CoGe2 (I4/mcm)
functional: HSE
energy of formation: 0.10 eV/atom

trigonal thallium cadmium rhodium chloride TlCdRhCl6 (P312, no. 149)
functional: GGA-PBEsol
volume: 27.5 Å³/atom

trigonal titanium molybdenum selenide TiMo2Se6 (P3m1, no. 156)
functional: r2SCAN+D3(BJ)
density of states within about 0.2 eV of the Fermi level: 0.160 states/eV per atom

monoclinic SrN3I (P21/m, no. 11)
functional: DD-r2SCANH
calculated smallest direct gap: 5.260 eV

chalcopyrite ZnSnN2 (I-42d), +1% biaxial strain in the (001) plane
functional: AM05
lowest optical phonon at the zone centre (negative if imaginary): 145.0 cm⁻¹

trigonal intermetallic Ti3Co2Cu (P-3m1, no. 164)
functional: HSE
remark: doubtful
net moment: 0.15 μB/atom

MgCd2Zn2O5 (Imm2)
functional: WC
volume: 13.6 Å³/atom

wurtzite aluminum monophosphide, (0001)-plane biaxial strain: +2%, cell clamped out of plane
functional: PET-OMat-S (machine-learned potential)
energy relative to the unstrained cell: 10.34 meV/atom
mean in-plane stress, positive in tension: 3.790 GPa

hexagonal intermetallic Ti6AgAl (P-6m2, no. 187)
functional: HSE
calculated band gap: 0.00 eV

rhombohedral ordered Sn0.5Ge2.5Nb2 (R3m, no. 160)
functional: GGA-PBEsol
density of states within about 0.2 eV of the Fermi level: 0.821 states/eV per atom

rhombohedral GaBAs2 (R3m, no. 160), (10-10)-plane biaxial strain: +1%, cell clamped out of plane
functional: r²SCAN
energy relative to the unstrained cell: 2.707 meV/atom
mean in-plane stress, positive in tension: 2.367 GPa

tetragonal ZnCu2SiO4 (I-4, no. 82)
functional: GGA-PBEsol
energy of formation: -1.45 eV/atom

tetragonal ordered Hf1.5Ti0.5Pd (P4mm, no. 99)
functional: PET-OMat-S (machine-learned potential)
shear modulus (Hill average): 47.10 GPa
Young's modulus (Hill average): 126.2 GPa
elastic constant C11: 197.2 GPa
elastic constant C12: 87.18 GPa
elastic constant C13: 115.6 GPa
elastic constant C33: 151.3 GPa

tetragonal ordered Ga0.25Al0.75N (P-4m2, no. 115), -1.2% (001) biaxial strain
functional: rSCAN
volume: 10.5 Å³/atom

wurtzite gallium monoarsenide, -1% (11-20) biaxial strain
functional: DFT-LDA
calculated band gap: 0.54 eV
experiment: unstrained GaAs (zincblende, F-43m): band gap = 1.4 eV

CoPt4Ni (P4/mmm), +0.75% uniaxial strain along [100]
functional: GGA-PBEsol
density of states within about 0.2 eV of the Fermi level: 1.215 states/eV per atom
spin polarisation near the Fermi level: -44.66 %
largest spin moment on one atom: 2.002 μB
energy relative to the unstrained cell: 0.841 meV/atom
uniaxial stress, positive in tension: 2.483 GPa